Computed values

Compound & Space group & Functional & Formation energy from the elements [eV per atom] \\
\hline
Cd3ZnSTe3 & R3m, rhombohedral & r²SCAN+D4 & -0.59 \\
Zr2TiSb & P4/mmm, tetragonal & r²SCAN+D3(BJ)-ATM & -0.46 \\
Zr2PdAl3 & R-3m, rhombohedral & MACE-MPA-0 (machine-learned potential) & -0.70 \\
Ta2AuZn & Cmm2, orthorhombic & optB88-vdW & -0.07 \\